Compound & Symmetry & Method & Reflectance (450 nm) [%] & Reflectance (550 nm) [%] & Reflectance (633 nm) [%] & Reflectance (650 nm) [%] \\
\hline
TiAgAl6 & P-6m2 & DFT (r2SCAN) & 63 & 66 & 64 & 65 \\
Sr3MgCu3 & Cmcm & DFT (r2SCAN) & 58 & 72 & 72 & 72 \\
GdTl$_3$ & Pm-3m & DFT (r2SCAN) & 62 & 72 & 73 & 73 \\
SrRu$_2$Ge$_2$B & P4/mmm & DFT (r2SCAN) & 41 & 38 & 44 & 45 \\